[a collision-limit estimate on ωB97M(2)//PBE0-D3(BJ)] gas-phase reaction [In(OiPr)3]2 → 2 In(OiPr)3 (remark: not checked against measurements): log10 of an upper bound on the high-pressure rate constant in s⁻¹ (200 °C) = -6.0, log10 of an upper bound on the high-pressure rate constant in s⁻¹ (300 °C) = -1.5, log10 of an upper bound on the high-pressure rate constant in s⁻¹ (400 °C) = 1.6
[a collision-limit estimate on PBE0-D3(BJ)] gas-phase reaction GeH3Cl → GeH3 + Cl (remark: not checked against measurements): log10 of an upper bound on the high-pressure rate constant in s⁻¹ (200 °C) = -27.2, log10 of an upper bound on the high-pressure rate constant in s⁻¹ (300 °C) = -19.5, log10 of an upper bound on the high-pressure rate constant in s⁻¹ (400 °C) = -14.2
[a collision-limit estimate on ωB97M-V//PBE0-D3(BJ)] gas-phase reaction Fe(MeCp)2 → Fe(MeCp) + MeCp (remark: not checked against measurements; unsure, as CCSD(T) disagrees; a ground state's spin is unsure): log10 of an upper bound on the high-pressure rate constant in s⁻¹ (200 °C) = -23.7, log10 of an upper bound on the high-pressure rate constant in s⁻¹ (300 °C) = -15.6, log10 of an upper bound on the high-pressure rate constant in s⁻¹ (400 °C) = -9.9
[a collision-limit estimate on CCSD(T)//PBE0-D3(BJ)] gas-phase reaction Zr(OMe)4(OMe2) → Zr(OMe)4 + Me2O (remark: not checked against measurements): log10 of an upper bound on the high-pressure rate constant in s⁻¹ (200 °C) = 11.9, log10 of an upper bound on the high-pressure rate constant in s⁻¹ (300 °C) = 12.8
[a collision-limit estimate on PBE0-D3(BJ)] gas-phase reaction ReO3Et → ReO3 + Et (remark: not checked against measurements): log10 of an upper bound on the high-pressure rate constant in s⁻¹ (200 °C) = -15.8, log10 of an upper bound on the high-pressure rate constant in s⁻¹ (300 °C) = -9.7, log10 of an upper bound on the high-pressure rate constant in s⁻¹ (400 °C) = -5.3
[a collision-limit estimate on ωB97M-V//PBE0-D3(BJ)] gas-phase reaction Cu(hfac)(OH2) → Cu(hfac) + H2O, hfac: hexafluoroacetylacetonato (remark: not checked against measurements): log10 of an upper bound on the high-pressure rate constant in s⁻¹ (200 °C) = 7.6, log10 of an upper bound on the high-pressure rate constant in s⁻¹ (300 °C) = 9.2, log10 of an upper bound on the high-pressure rate constant in s⁻¹ (400 °C) = 10.2
[a collision-limit estimate on ωB97M(2)//PBE0-D3(BJ)] gas-phase reaction ZrCl3(OtBu) → ZrCl3 + OtBu (remark: not checked against measurements): log10 of an upper bound on the high-pressure rate constant in s⁻¹ (200 °C) = -36.9, log10 of an upper bound on the high-pressure rate constant in s⁻¹ (300 °C) = -27.2, log10 of an upper bound on the high-pressure rate constant in s⁻¹ (400 °C) = -20.3
[a collision-limit estimate on ωB97M(2)//PBE0-D3(BJ)] gas-phase reaction CCl2 → CCl + Cl (remark: not checked against measurements): log10 of an upper bound on the high-pressure rate constant in s⁻¹ (200 °C) = -19.2, log10 of an upper bound on the high-pressure rate constant in s⁻¹ (300 °C) = -13.0, log10 of an upper bound on the high-pressure rate constant in s⁻¹ (400 °C) = -8.7